DFT results

Compound & Space group & System & Theory & Remark & Result \\
\hline
the aqueous equilibrium [As(C3H3O4)(OH)2] ⇌ [As(C3H2O4)(OH)2]⁻ + H⁺ & - & ligand, in any protonation state: malonate & ωB97M-V/C-PCM//B3LYP-D4 with no outer waters and a literature proton hydration energy & the same calculation in ωB97M-V/SMD missed its lab check & pKa at 25 °C 4.7 \\
fluorinated monoclinic HfO2(-111), with 18.3 F per nm² & - & ligand transfer F* + In(CH3)3 → CH3* + InF(CH3)2, which hands CH3 to a top Hf atom (originally bonded to 5 F and 3 O), 1.31 nm² cell & r²SCAN+rVV10 & this method missed its lab check on barriers; a barrierless path may exist; a lower path may exist; a more strongly bound state lies off this path; the starting site has a lower form; the surface is metastable, as it has a lower form & overall barrier (largest rise from any state to a later one, desorption included) 1.99 eV \\
monoclinic ZrO2 & - & complex of a Nb dopant on a Zr site and the H interstitial, charge -1, spin 1/2, about C1 symmetry, nucleus: O with 2 Zr at 2.03 to 2.14 Å and 1 Nb at 2.08 Å, 2.08 Å from the atom with the most spin & HSE06 & - & principal ¹⁷O hyperfine value (smallest in size) -2.93 MHz; principal ¹⁷O hyperfine value (middle in size) 7.17 MHz; principal ¹⁷O hyperfine value (largest in size) 8.23 MHz; core-polarization part of the isotropic ¹⁷O hyperfine coupling 1.20 MHz \\
solid-phase Os3(CO)10H2 & - & molecular crystal, space group P-1, Z = 2 in the primitive cell & PBE0-D4//rev-vdW-DF2 & the same calculation in rev-vdW-DF2 missed its lab check on differences between like compounds; melting and decomposition are ignored; this method overstates metal-organics' vapor pressures, on average over tenfold & log10 of the vapor pressure in Pa (0 °C) -2.6; log10 of the vapor pressure in Pa (25 °C) -0.8; log10 of the vapor pressure in Pa (50 °C) 0.6; log10 of the vapor pressure in Pa (100 °C) 2.9; sublimation temperature at a vapor pressure of 1 Torr 354 K \\
Si2Cl6 on rutile TiO2(110) with a chlorinated surface of 2.6 terminal and 2.6 bridging Cl per nm² & - & adsorbed without dissociation, 0.87/nm² & HSE06-D3//r²SCAN+rVV10 & not checked against measurements; depends on the slab's thickness & adsorption energy (negative if bound) -0.94 eV \\
Cl-terminated Si0.5Ge0.5(100)-(2×1) with one Cl per dimer atom & - & etch step (*Si)GeCl3 + *Ge-Cl → *Si + *Ge + GeCl4(g) (GeCl4 leaving, with a neighbour's Cl; once the site has reacted with 2 Cl2), at the Ge that starts bonded to Cl at 2.18, Cl at 2.18, Cl at 2.19, Cl at 2.78 and Si at 2.53 Å, whose 2.53 Å bond breaks, 1.22 nm² cell & r²SCAN+rVV10 & this method missed its lab check on barriers; a higher saddle may lie on the way; includes the strain of a crowded layer; may include the relief of strain in an etched pit; one random arrangement of the alloy; the saddle covers only a later part of the step; the saddle covers only part of the step & reverse barrier (from the adsorbed products) 0.72 eV \\
bixbyite Y2O3(111) with a bridging hydroxyl coverage of 3.1 OH/nm² & - & reaction O-H* + SiH3(NiPr2) → O-SiH3* + HNiPr2 (first ligand exchange), surface cell area 1.94 nm² & HSE06-D3(BJ)//r²SCAN+rVV10 & r2SCAN+rVV10 missed its lab check on barriers; a higher saddle may lie on the way; the path ends above the lowest product, and the step's own rise may be far lower & overall barrier (largest rise from any state to a later one, desorption included) 1.29 eV \\
Au & Fm-3m & Cu substitutional & r2SCAN & not checked against measurements & solution energy (against bulk Cu) 0.00 eV \\